DFT results

1. CsCaMnO3 in No. 64: DFT (r2SCAN) net moment 0.7 μB per atom
2. SiSSe in P3m1: hybrid DFT (HSE06) calculated smallest direct gap 2.249 eV
3. TiPtCuAl3 in Amm2, at 3 GPa: PET-MAD-S 1.6 (machine-learned potential) volume 14 Å³ per atom
4. HfNb2N3 in No. 139, with the lattice vectors of HfZr2N3: DFT-PBE (remark: doubtful) mean distance to the nearest neighbour 2.221 Å
5. 2H-SiC in P63mc, started as wurtzite: RPBE energy relative to the Imm2 structure -351.3 meV/atom
6. Ni6Al2BiSb in No. 25: DFT-PBEsol volume 15 Å³ per atom
7. ordered Ga0.75Al0.25Sb in No. 25, +1.5% axial strain in the [010] direction: mBJ hole mass (harmonic mean over directions) 0.150 m_e
8. MoAl in No. 166: DFT (LDA) density of states within about 0.2 eV of the Fermi level 0.625 states/eV per atom, mean Fermi velocity 6.091 10⁵ m/s